First-principles data

parallel bilayer of InSe in AbbA AbbA stacking, at -2% biaxial strain, sites lettered from the bottom, anions in capitals by rev-vdW-DF2 (remark: not checked against measurements; sensitive to the choice of valence shells) -> ΔE_stack w.r.t. AbbA BccB 80.46 meV per unit cell, vertical separation between the closest atomic planes of neighboring layers 3.766 Å